compound & system & method & remark & result \\
\hline
bare (100) face of TiN & reaction Mo(PhEt)2 → C16H19Mo* + H* (by C-H scission, on the surface's metal atoms; Mo(PhEt)2 = bis(ethylbenzene)molybdenum), 1.16 nm² surface unit cell & optB88-vdW//r2SCAN+rVV10 & r2SCAN+rVV10 missed its lab check on barriers; a structure isn't fully relaxed; crowded by its periodic images & transition-state energy relative to the separated reactants -0.10 eV \\
clean (0001) facet of Co & reaction MoO2Cl2 → MoO2Cl* + Cl* at a full inhibitor layer of (dimethylamino)trimethylsilane (bound by SiMe3(NMe2) → SiC5H14N* + ½ H2; 2.0 per nm²), 1.47 nm² surface unit cell & r2SCAN+rVV10 & not checked against measurements; from a constrained structure, not a true saddle & transition-state energy relative to the separated reactants -2.77 eV; activation barrier from the adsorbed state 0.01 eV \\
clean (0001) facet of Ru & reaction HfCp(NMe2)3 → C11H22HfN3* + H* (by C-H scission; HfCp(NMe2)3 = (cyclopentadienyl)tris(dimethylamido)hafnium) at a full inhibitor layer of butanal (bound by butanal → C4H7O* + ½ H2; 3.8 per nm²), less one molecule per cell,, 1.57 nm² surface unit cell & optB88-vdW//r2SCAN+rVV10 & not checked against measurements & transition-state energy relative to the separated reactants -0.48 eV; activation barrier from the adsorbed state 0.66 eV; TS energy on the inhibited surface relative to that on the uninhibited surface, each at its best site 1.70 eV; reaction energy with the products still adsorbed, referenced to the separated reactants -0.86 eV \\
clean (110) facet of Mo & reaction Mo(PhEt)2 → Mo(PhEt)* + PhEt* (Mo(PhEt)2 = bis(ethylbenzene)molybdenum) at a full inhibitor layer of aniline (bound by aniline → C6H6N* + ½ H2; 2.6 per nm²), 1.54 nm² surface unit cell & r2SCAN+rVV10 & not checked against measurements; a structure isn't fully relaxed; from a constrained structure, not a true saddle; its electronic state is in doubt; the inhibitors move aside, over an unknown barrier & transition-state energy relative to the separated reactants 5.63 eV; TS energy on the inhibited surface relative to that on the uninhibited surface, each at its best site 8.89 eV \\